PBEsol ΔSCF on r²SCAN+rVV10 geometries predicts that a C atom (in C4H12NSi; bonded to 3 H and C; one of 2 alike) of the adsorbed product of the step N-H* + SiH2(NEt2)2 → N-SiH2(NEt2)* + HNEt2 on (111) surface of TiN with a full NH overlayer where the next nitrogen layer would lie (surface coverage 1.08 nm⁻²) (remark: its lab check passed, but had no case like this; an idealized termination; the product may have lower forms; the hole is probably overscreened in this small cell; a charge-transfer final state, so the main line may lie higher) has a C 1s core-level binding energy relative to EF (calibrated against one experimental peak) of 286.28 eV.
DFT-r2SCAN predicts that the N-vacancy pair (N_P–V_P) in indium monophosphide (charge -1, C1 symmetry, local vibrational mode: the 2nd highest of 3) has a harmonic wavenumber of 442 cm^-1, a harmonic frequency calculated in the 64-atom host supercell with one k-point of 452 cm^-1 and a localised-mode wavenumber in the harmonic approximation for ¹⁵N rather than ¹⁴N on the defect's N site of 428 cm^-1.